{"formula": "MgCr2O4", "sg": "Cmcm", "xc": "r2SCAN+U", "hole effective mass along [100] [m_e]": 2.5, "effective mass of holes in the c direction [m_e]": 12, "m_h* (∥ b) [m_e]": 39}
{"formula": "Nd(OH)₃", "sg": "P6₃/m, no. 176", "xc": "DFT-r2SCAN", "hole eff. mass (ab plane) [m_e]": 2.4, "effective mass of holes in the c direction [m_e]": 0.72}
{"formula": "Na₂WTe₄O₁₂", "sg": "C2/c, no. 15", "xc": "DFT-r2SCAN", "hole eff. mass (4° from ab-plane normal) [m_e]": 1.5, "effective hole mass along a direction 4° from the a axis [m_e]": 6.2, "m_h* (∥ b) [m_e]": 6.7}
{"formula": "Na2NpCl6", "sg": "P42/mnm", "xc": "r2SCAN+rVV10", "hole eff. mass (ab plane) [m_e]": 22, "effective mass of holes in the c direction [m_e]": 13}